r2SCAN gives chalcopyrite copper gallium diselenide(1 1 0) surface (d_slab = 9.8 Å) a VBM depth below vacuum of 5.31 eV. r2SCAN+D3(BJ) gives MoSeTe (space group Pnma) a mh* (harmonic average over directions) of 1.207 m_0. MACE-MPA-0 (machine-learned potential) predicts that a neutral Ru-site vacancy (site 7 of 8) in Ru11Rh (space group Amm2) (in the ruthenium-rich limit, using a cell of 36 atoms) has a formation energy of 2.74 eV. LDA (VWN) predicts that CoRuCu2Al8 (space group I4/mmm) has a density of states within about 0.4 eV of the Fermi energy of 0.506 states/eV per atom. PBEsol gives a neutral Se-site vacancy (site 2 of 2) in ordered PbS0.4Se0.6 (space group C2/m) (30-atom supercell, referenced to the pure elements) (remark: doubtful) a formation energy of 1.84 eV. PBE gives a two-dimensional crystal of ordered W0.5Mo0.5O3 (space group Pm) (1L) a mh* (harmonic average over directions) of 1.197 m_0. PBE predicts that a (001) slab of indium (approximately 13 Å thick, with W on the outermost In sites) has an E_vac − EF of 4.41 eV. PBE+D3(BJ) predicts that a sheet of Janus PtSSe (space group P3m1) (1 layer) has a cleavage energy of 0.65 J/m^2. PBE gives WMo6(0 0 1) surface (space group C2/m) (d_slab = 15.7 Å) an E_vac − EF of 3.82 eV. PBE gives ordered In0.5Al0.5N (space group R3m) a lattice parameter a of 3.329 angstrom and a c-axis length of 16.53 angstrom. PBEsol gives the (1 0 0) surface plane of low cristobalite (silica) (d_slab = 5.0 Å) a surface energy γ of 0.69 J/m^2. Experimentally, SiO2 (amorphous) has a mean surface energy of 0.26 J/m² (siloxane (Si-O-Si) surface). PBE+D3(BJ) predicts that a sheet of Hf3ZrN4Cl4 (space group Cm) (2 layers) has a cleavage energy of 0.29 J/m^2. PBEsol gives Mg2CdZnO4 (space group C2/m) a lattice parameter a of 10.24 angstrom, a unit cell dimension b of 3.076 angstrom, a c-axis length of 5.367 angstrom and an angle β between the conventional lattice vectors a and c of 99.88 deg. rev-vdW-DF2 gives ferrous chloride (space group R-3m) a density of states within about 0.2 eV of the Fermi energy of 0.805 states/eV per atom, a mean Fermi velocity ⟨vF⟩ of 1.501 10⁵ m/s, a spin polarization near the Fermi level of -100 % and a largest single-site spin moment (m_max) of 3.498 μ_B. Measurements on it find an ordered moment of 4.5 μB (CdCl2 type, for Fe, extrapolated to 0 K). HSE06@PBE predicts that yellow-phase rubidium lead iodide has a theoretical Eg (direct) of 3.079 eV. PBE predicts that a two-dimensional crystal of BiSb3Te6 has a lattice parameter a of 4.338 angstrom, a unit cell dimension b of 7.520 angstrom and a z_max − z_min of the atomic positions of 7.479 angstrom. revPBE+D3 gives N at the O position (site 2 of 2) in Na2AgCuO4 (space group P-1) (on 1 of 12 sublattice sites) a total spin moment ms of the cell of 1 μ_B and a largest single-site spin moment (m_max) of 0.862 μ_B. SevenNet-l3i5 (machine-learned potential) predicts that antiperovskite Ca3PbO has a formation energy per atom of -1.56 eV per atom. rVV10 gives TaMoSe3Te (space group P3m1) a lattice parameter a of 3.488 angstrom and a c-axis length of 13.29 angstrom. r2SCAN predicts that magnesium oxide(0 0 1) surface (space group Pm-3n) (d_slab = 9.4 Å) has a VBM depth below vacuum of 4.47 eV. In experiments on MgO (Fm-3m), the ionisation energy is 9.1 eV (UPS). PBEsol predicts that B1 scandium nitride(0 0 1) surface (d_slab = 6.8 Å) (remark: doubtful: it includes the strain energy of another functional's geometry) has a surface energy γ of 1.41 J/m^2. optB86b-vdW predicts that In2SeS (space group Pmn21) (remark: doubtful: it includes the strain energy of another functional's geometry) has a mixing energy relative to InS and InSe in the Pnnm structure of 7.126 meV/atom. AM05 predicts that ordered Sn0.25Si0.75 (space group P2_1/m) has a density of states within about 0.4 eV of the Fermi energy of 0.174 states/eV per atom. HSE06@PBE gives a two-dimensional crystal of massicot (lead(II) oxide) (1L) an electron affinity of 1.94 eV.